* tetragonal Rh$_{14}$CuAl [P4/mmm], neutral rhodium vacancy (VRh) (site 5 of 5), 32-atom supercell: PBEsol D(E) averaged from about 0.4 eV below to about 0.4 eV above E$_F$ 1.303 states/eV per atom
* rhombohedral SrCrF$_6$ [R$\bar{3}$m], (11$\bar{2}$0)-oriented surface, 10.7 Å thick film: HSE06 (remark: doubtful: this k-mesh is coarse for a metal) ionization potential (IP) 9.85 eV